- hydroxylated hexagonal La2O3(0001) with 10.0 × 10¹⁴ OH per cm², band of the La-O stretch of O bonded to Hf and three La (mixed with the La-O stretch of OH bonded to three La; the lower in wavenumber of 2 such; one mode per cell) at the reacting site after the step O-H* + O-HfCl3* → (O)2HfCl2* + HCl (earlier: HfCl4 binds at O-H and loses Cl as HCl), A_cell = 1.2 nm²: PBEsol (remark: not checked against measurements; one of several forms of this termination; the product may have lower forms; less sure, as it couples to atoms that were held; rough, from few k-points) IIR per cell (in-plane, x + y) 56 km/mol
- hydroxylated α-Al2O3(0001), with 15.3 bridging OH per nm², Ti atom (bonded to 4 O, and to O of the surface) of intact adsorbed Ti(OMe)4, coverage 0.73 per nm²: r²SCAN ΔSCF on r²SCAN+rVV10 geometries (remark: not checked against measurements; less sure for a transition metal in a compound) initial-state part of the Ti 2p3/2 shift (relative to Ti bonded to 4 O in gaseous Ti(OMe)4) 0.55 eV
- surface reaction Rh(CH2CHCH2)(CO)2(ads) → Rh(CO)2(ads) + CH2CHCH2(ads) on CO-covered Rh(211) (7.5 CO per nm²), lateral cell area: 1.07 nm²: rev-vdW-DF2 (remark: the layer rearranges into a higher form than its reference, and a lower one may exist) length of the breaking Rh-C bond in the transition state 2.54 Å, ν_imag of the transition state (magnitude, slab frozen) 105 1/cm, total net Bader charge of the adsorbed species in the TS geometry 0.10 e, ZPE correction to Ea,fwd -0.02 eV
- elementary step CH3CH2OH* → CH3CH2O* + H* on PF3-covered Mo(110) with 3.6 preadsorbed PF3 per nm², lateral cell area: 1.12 nm²: optB88-vdW//rev-vdW-DF2 (remark: the same calculation in rev-vdW-DF2 missed its lab check on clean surfaces' barriers) ETS − EIS, with the adsorbed reactant as initial state 0.37 eV, Ea,rev (from separately adsorbed products) 1.70 eV, transition-state energy relative to that on the clean surface, both referenced to the gas phase -0.33 eV
- gaseous MgCp(NHtBu)⁻, doublet, anion of: (tert-butylamido)(cyclopentadienyl)magnesium: ωB97X-D3(BJ) (remark: the ion is at best metastable) charge on the Mg atom from Hirshfeld population analysis (HPA) 0.10 e, Hirshfeld charge on the Cp ligand -0.57 e, net Hirshfeld charge of the tert-butylamide ligand -0.54 e, spin population (Hirshfeld) of the magnesium atom 0.72, integrated spin density on the cyclopentadienyl moiety (Hirshfeld partitioning) 0.18, Hirshfeld spin density on the tert-butylamido group 0.11
- TiTaN2 (space group I41/amd), Be migration by the interstitial mechanism, an ordered alloy: r2SCAN Bader charge on Be at the saddle point 1.62 e, Be magnetic moment at the saddle point 0 μB, defect relaxation volume in the saddle-point configuration 11.9 Å3, shortest Be-N interatomic distance at the saddle point 1.56 Å, shortest Be-Ti interatomic distance at the saddle point 2.00 Å
- amorphous oxide of In and Ga in the atomic ratio 2:1, O atom (neighbours Ga at 1.82 Å (which has 5 O), In at 2.09 Å (5 O), In at 2.31 Å (6 O); 2.55 Å from the defect) at interstitial H (charge -1; as H on metal; nearest metals Ga at 1.7 Å, In at 1.9 Å, Ga at 3.0 Å, In at 3.2 Å and In at 3.4 Å): HSE06 ΔSCF on r²SCAN geometries (remark: not checked against measurements; a learned potential made the glass; the structure isn't a minimum in HSE06; usually not the lowest form at this charge; without the cell's charged background, about 0.2 eV higher per unit of positive charge) O 1s BE shift vs. mean O BE of the defect-free film -0.74 eV
- amorphous oxide of Ga and Zn in the atomic ratio 1:5, O atom (bonded to 1 Ga and 2 Zn; to 1 Ga and 3 Zn without the defect; 3.77 Å from the defect) at interstitial H (charge -1; as a hydroxyl; nearest metals Zn at 2.4 Å, Zn at 2.6 Å, Zn at 2.7 Å, Zn at 2.7 Å and Zn at 2.7 Å): LAK on r²SCAN geometries (remark: such values missed their lab check; a learned potential made the glass; metals trap two of the electrons, and in HSE06 such forms are almost never as stable as charge +1; includes a lasting rearrangement of the glass) ¹⁷O quadrupole coupling constant (C_Q) 4.16 MHz